With HSE06@PBE, we obtain for a (100) surface slab of Al₂Ga₂P₃Cl₃ (film thickness ~10 Å, plane indexed on the ordered lattice, As replacing the outermost P atoms) a computed lowest direct band-gap energy E_dir of 2.258 eV.
Calculations on ordered Hf₀.₅Zr₀.₅O₂(100) in #4 (10.1 Å thin film) with HSE06@PBE yield a computed lowest direct band-gap energy E_dir of 5.251 eV.